Simulation summary

DFT (r2SCAN) run on Cr1 Fe4 Ga1 [Imma, #74] finished: magnetisation = 1.18 T, spin polarisation at Fermi level = -40 %
DFT (r2SCAN) run on In4 Mn1 Rh5 [P4/mmm, #123] finished: magnetisation = 0.34 T, spin polarisation at Fermi level = 10 %